{"compound": "Zr₄TlB₇", "space_group": "P-6m2, No. 187", "method": "r2SCAN meta-GGA", "energy of formation [eV per atom]": -0.92}
{"compound": "MgS2O7", "space_group": "Pa-3", "method": "r2SCAN meta-GGA", "energy of formation [eV per atom]": -1.72}
{"compound": "Ga₃F₈", "space_group": "Cc, No. 9", "method": "r2SCAN meta-GGA", "energy of formation [eV per atom]": -2.79}
{"compound": "K₂TaNbO₆", "space_group": "R3, No. 146", "method": "HSE06 hybrid DFT", "energy of formation [eV per atom]": -2.66}